[ωB97M-V/SMD//B3LYP-D4 with no outer waters] aqueous [Ni(NH3)2(OH)(H2O)3]⁺ ion, octahedral, triplet: lowest Wiberg bond order from Ni to ammonia = 0.22, highest Wiberg bond order from Ni to ammonia = 0.23, Wiberg bond order from Ni to hydroxide = 0.24, lowest Wiberg bond order from Ni to water = 0.11, highest Wiberg bond order from Ni to water = 0.14
[ωB97M-V/SMD//B3LYP-D4 with no outer waters] aqueous species Ni(NH3)5(H2O)²⁺, octahedral, triplet: lowest Wiberg bond order from Ni to ammonia = 0.20, highest Wiberg bond order from Ni to ammonia = 0.21, Wiberg bond order from Ni to water = 0.11